Compound	System	Theory	Remark	Core-level O 1s binding-energy shift (relative to its element's mean in the defect-free film) [eV]
underdense amorphous InGaZnO$_{4}$ of density 4.75 g/cm³	O atom (neighbours Ga at 1.84 Å (which has 4 O), In at 2.09 Å (4 O), In at 2.14 Å (5 O); 2.75 Å from the defect) at an O vacancy (charge +2; the missing O was bonded to 2 In and 1 Ga; nearest metals In at 2.1 Å, In at 2.3 Å, Ga at 2.7 Å, Ga at 3.3 Å and Ga at 3.9 Å)	HSE06 ΔSCF on r2SCAN geometries	not checked against measurements; a learned potential made the glass; without the cell's charged background, about 0.2 eV higher per unit of positive charge	0.22